DFT results

AgIrO$_3$ [Pmma, #51] was studied in r2SCAN meta-GGA (remark: the magnetic order is undecided), where its magnetic moment per atom equals 0.1 μ_B/atom.
Lu$_4$BiTa$_{11}$O$_{36}$ [P-1, #2] was studied in r²SCANh, where its magnetic moment per atom equals 0.0 μ_B/atom.